Computed values

Q: What does HSE06 give for Ge(Zr) in zircon-type ZrSiO₄ (μi = μi(pure element) for every species) (remark: a hybrid suits this metal reservoir poorly; not checked against measurements)?
A: The formation energy for EF in the middle of the band gap is 8.93 eV, the favoured charge state with the Fermi energy at the middle of the band gap is 0.00 e, the formation energy (charge +2, Fermi level at VBM) is 7.55 eV, the formation energy (charge 0, Fermi level at VBM) is 8.93 eV and the formation energy (charge -2, Fermi level at VBM) is 16.45 eV.

Task: estimate the RPBE//r2SCAN+rVV10 result for the reaction H2S(g) → S(surface) + H2(g) on rearranged form of bare C54-TiSi2(001), after adsorbing 0.6 S per nm² (1.57 nm² cell) (remark: not checked against measurements; a rebuilt layer, which a real surface needn't reach).
Answer: mean energy change of the reaction on going from zero to this coverage -1.62 eV

Q: What does HSE06 ΔSCF give for an In atom (bonded to 6 O at 2.09 to 2.41 Å; 3.0 Å from the defect's centre; 2.0 Å into the amorphous InGa3Zn2O8 from the interface) at a Ga vacancy with added H (charge -2; 3.0 Å into the amorphous InGa3Zn2O8 from the interface) in a stack of amorphous HfO2 on amorphous InGa3Zn2O8 (remark: atoms' shifts narrowly missed their lab check; one small model of the interface; includes a wider rearrangement of the stack; an unsure alignment)?
A: The In 3d chemical shift from the average binding energy in the bulk-like region of the amorphous InGa₃Zn₂O₈ in the absence of the defect is -0.44 eV.

Task: estimate the HSE06 result for near-interfacial V_O in an amorphous La₂O₃/SiO₂ bilayer, both layers amorphous (distance to interface 1 = 1.8 Å, in a-La₂O₃, La coordination number 4) (remark: one site in one model; this method missed its lab check).
Answer: isotropic HFCC (139La) of the atom with the largest spin population, charge state +1 436.3 MHz

Task: estimate the ωB97M-V/SMD//B3LYP-D4 with no outer waters result for [Ni(C₃H₄N₂)₂(OH)(H₂O)₃]⁺(aq) (octahedral, triplet, ligand bound by 2 ring N, protonated at ring N ×2; ligand, in any protonation state: pyrazole).
Answer: WBI(Ni–N_ring) 0.22, WBI(Ni–OH) 0.24, lowest Wiberg index between nickel and an aqua ligand 0.13 and highest WBI among the Ni–H2O bonds 0.14

Q: What does r2SCAN give for Sb(Ga) in monoclinic Ga₂O₃ (6-fold O-coordinated Ga site, mean distance 2.00 Å, total magnetic moment 0 μB for q = +2 and 1 μB for q = +1) (remark: one charge is never the lowest (negative U); the host also self-traps holes; such barriers missed their lab check, and real ones can be far lower)?
A: The classical hole capture barrier at charge +1 from the configuration coordinate diagram is 0.49 eV.

Task: estimate the optB88-vdW on rev-vdW-DF2 geometries result for an ordered monolayer of the phosphonic acid C10H6F17O3P (R-PO(OH)2 → RPO3H* + ½ H2, R = 1H,1H,2H,2H-perfluorodecyl) on clean Cu(110) (grafting density 3.19 molecules/nm², 2 per simulation cell) (remark: this kind of calculation missed its lab check; such changes were mostly too negative; noisy by about 0.05 eV; a thicker slab binds a little more weakly).
Answer: work function shift ΔΦ on coating 0.23 eV

Q: What does ωB97M-V//r2SCAN+rVV10 give for the ligand transfer F* + SiCl(CH3)3 → Cl* + SiF(CH3)3, which hands Cl to a top Al atom (originally bonded to 3 O and 3 F) on fluorinated α-phase Al₂O₃(0001) with 15.3 F per square nanometre (in-plane supercell area: 1.37 nm2) (remark: r2SCAN+rVV10 missed its lab check on barriers; a lower path may exist; a surface atom is also pulled from its site)?
A: The activation energy Ea, referenced to the adsorbed state is 2.70 eV, the energy of the TS referenced to the separated reactants is 2.35 eV, the ETS − E_intermediate for the reverse step is 2.57 eV and the overall activation barrier including product desorption (maximum energy increase from any state to a subsequent one) is 2.72 eV.